DFT results

2,3-dihydroxybutanedioic acid (P21, No. 4) was studied in DFT-HSE06, where its theoretical energy band gap equals 6.11 eV.
Within DFT-r2SCAN, YFe3Si2 (P6/mmm) is found to have a mean Bader basin volume V_Bader of Y of 14.2 Å³, a mean Bader basin volume V_Bader of Fe of 13.8 Å³ and a mean Bader basin volume V_Bader of Si of 15.2 Å³.
Within r2SCAN+rVV10, InSb2S4Cl (C2/m, No. 12) is found to have a mean Bader basin volume V_Bader of In of 14.9 Å³, a mean Bader basin volume V_Bader of Sb of 22.1 Å³, a mean Bader basin volume V_Bader of S of 25.9 Å³ and a mean Bader basin volume V_Bader of Cl of 30.9 Å³.
Within DFT-HSE06, Ag4Cl3F (Pmmn, No. 59) is found to have a theoretical direct band gap of 3.02 eV and a bandgap calculated with spin–orbit coupling (SOC) of 2.22 eV.
Within r2SCAN+U, K3FeTe2O9 (P-3m1, No. 164) is found to have an unsigned on-site spin magnetic moment (Fe, w/ SOC) of 4.02 μ_B.
Within DFT-r2SCAN, Eu3Rh2B2N3 (I4/mmm, No. 139) is found to have a mean atomic volume of 14.1 Å³/atom.
Within r2SCAN+U, FeCr2O4 (I41/amd) is found to have a mean Bader basin volume V_Bader of Fe of 11.4 Å³, a mean Bader basin volume V_Bader of Cr of 7.7 Å³ and a mean Bader basin volume V_Bader of O of 11.8 Å³.
GaNH2 (P3m1) was studied in r2SCAN+rVV10 shifted to the HSE06 gap, where its ordinary-ray index of refraction at a wavelength of 589 nm equals 1.88 and its refractive index along the c axis at 589 nm equals 1.82.